Crystal, Symmetry, Method, Shear modulus [GPa], Young's modulus [GPa]
rhombohedral Bi1 Nd3 O6, "R3̄, rhombohedral", r2SCAN, 47, 126
orthorhombic B3 Cr1 Mn1, "Cmcm, orthorhombic", r2SCAN, 178, 407